compound  system  theory  remark  result
free-standing (111) slab of monoclinic (P21/c) Hf0.5Zr0.5O2 with 10 cation layers  interleaved Hf and Zr atomic planes, adsorbate-free  r2SCAN+rVV10  this method missed its lab check  relaxation of the metal-layer spacing d_1,2 compared with the bulk crystal (first layer on the side with the higher vacuum energy level) -0.2 %; relaxation of the metal-layer spacing d_2,3 compared with the bulk crystal (first layer on the side with the higher vacuum energy level) 0.2 %; relaxation of the metal-layer spacing d_3,4 compared with the bulk crystal (first layer on the side with the higher vacuum energy level) 0.1 %; relaxation of the metal-layer spacing d_4,5 compared with the bulk crystal (first layer on the side with the higher vacuum energy level) 0.0 %; relaxation of the metal-layer spacing d_5,6 compared with the bulk crystal (first layer on the side with the higher vacuum energy level) 0.0 %; relaxation of the metal-layer spacing d_6,7 compared with the bulk crystal (first layer on the side with the higher vacuum energy level) 0.1 %
Pca2_1 HfO2 (111) slab in vacuum (5 cation layers)  polar c axis, 1 O replaced with Cl (2 Cl per O) on each face of a 45 Å² surface cell  r2SCAN+rVV10  not checked against measurements  bulk-referenced out-of-plane strain between cation planes 1 and 2 (labeled from the face with positive bound polarization charge) 1.2 %; bulk-referenced out-of-plane strain between cation planes 2 and 3 (labeled from the face with positive bound polarization charge) 1.0 %; bulk-referenced out-of-plane strain between cation planes 3 and 4 (labeled from the face with positive bound polarization charge) 1.3 %; bulk-referenced out-of-plane strain between cation planes 4 and 5 (labeled from the face with positive bound polarization charge) 1.9 %
freestanding (011)-oriented antipolar Pbca ZrO2 thin film with a thickness of 8 cation layers  indices for (a, b, c) = (10.1, 5.3, 5.1) Å, 6 H2O(ads) per 74 Å² on each side  r2SCAN+rVV10  not checked against measurements  (d_1,2 − d_bulk)/d_bulk for cation planes numbered from the surface (mean over both sides of the slab) -2.5 %; (d_2,3 − d_bulk)/d_bulk for cation planes numbered from the surface (mean over both sides of the slab) 1.6 %; (d_3,4 − d_bulk)/d_bulk for cation planes numbered from the surface (mean over both sides of the slab) -0.6 %; (d_4,5 − d_bulk)/d_bulk for cation planes numbered from the surface (mean over both sides of the slab) 0.5 %
brookite TiO2(210) (Pbca, free-standing slab, 2 cation layers)  bare slab, Miller indices for a 9.2 × 5.4 × 5.1 Å cell  r2SCAN+rVV10  this method missed its lab check  (d_1,2 − d_bulk)/d_bulk for cation planes numbered from the surface (mean over both sides of the slab) -0.4 %